Simulation summary

hybrid DFT (HSE06) predicts that PbBi₂Po₄ (space group R3̄m) (remark: doubtful: the gap is so narrow that the bands may be inverted) has a mean electron effective mass of 0.06 m_e.
MVS gives Ga4SeSTe4 (space group Cm) a mean electron effective mass of 0.32 m_e.
hybrid DFT (HSE06) predicts that Cd₂SiGePAs₃ (space group P1) has a mean electron effective mass of 0.08 m_e.
WC gives NbV₂Ga₃F₁₈ (space group P1̄) (remark: doubtful) a mean electron effective mass of 2.78 m_e.
rVV10 predicts that AsSeCl (space group P3m1) has a mean electron effective mass of 0.30 m_e.
DFT (PBEsol) gives Cd₂Zn₂S₃Se (space group R3m) a mean electron effective mass of 0.12 m_e.
HSE06+D3 predicts that a 2D sheet of ScSe₂ (space group P1̄) (3 layers thick) (remark: doubtful) has a mean electron effective mass of 0.80 m_e.
rev-vdW-DF2 gives a 2D sheet of InGaSe₂ (space group P3m1) (1L nanosheet) a mean electron effective mass of 0.16 m_e.
vdW-DF-C09 predicts that IrPTe (space group P2₁/c) has a mean electron effective mass of 0.77 m_e.
DFT (LDA) gives MgCdZnTe₃ (space group Imm2) a mean electron effective mass of 0.09 m_e.
optB88-vdW gives BaSeS (space group Cc) a mean electron effective mass of 0.31 m_e.
DFT (PBEsol) predicts that PbSbO₂I (space group Cmcm) (remark: doubtful: two programs disagree under PBEsol) has a mean electron effective mass of 0.41 m_e.